Computed values

Mn2SnS4 (Cmmm), -1.2% biaxial strain in the (001) plane by DFT (PBEsol) -> net spin moment 0.00 μB/atom
NbCrS4 (Cmmm, #65), -0.75% biaxial strain in the (001) plane by DFT-LDA -> net spin moment 0.38 μB/atom
FePdKF5 (Imma, #74) by r2SCAN meta-GGA -> net spin moment 0.00 μB/atom
MnFePtNi9 (Amm2) by DFT (PBEsol) -> net spin moment 0.97 μB/atom